Computed values

Task: estimate the HSE06 on r2SCAN geometries result for an O atom (bonded to 2 In, 1 Ga and 1 Zn; 3.21 Å from the defect) at interstitial H (charge -1; as a hydroxyl; nearest metals Ga at 2.4 Å, Ga at 2.5 Å, Ga at 2.7 Å, In at 2.8 Å and Ga at 2.9 Å) in amorphous InGaZnO4 (remark: such values missed their lab check; a learned potential made the glass; it may ionize in a larger cell; metals trap two of the electrons, and in HSE06 such forms are almost never as stable as charge +1; the sign means little, as η is near 1).
Answer: ¹⁷O quadrupolar coupling constant C_Q 2.19 MHz